{"compound": "free-standing (001) slab of polar orthorhombic (Pca21) HfO2 with 6 cation layers", "system": "polar axis c, with 1 × (F⁻ added on the positive face and O replaced by F on the negative face) per 26 Å² cell", "method": "HSE06 on r2SCAN+rVV10 geometries", "remark": "not checked against measurements; rough, as the bare film leaves this phase", "energy change relative to the clean slab per surface charge pair added, with HF uptake and H2O release (negative if favourable) [eV]": -0.984}
{"compound": "free-standing (100) slab of tetragonal (P42/nmc) ZrO2 with 8 cation layers", "system": "indexed on a 3.6 × 3.6 × 5.2 Å cell, with 2 H2O taken up on each face per 37 Å² cell", "method": "r2SCAN on r2SCAN+rVV10 geometries", "remark": "the same calculation in r2SCAN+rVV10 missed its lab check; rough, as the bare film leaves this phase", "mean H2O uptake energy per molecule, relative to the adsorbate-free film (negative if downhill) [eV]": -1.321}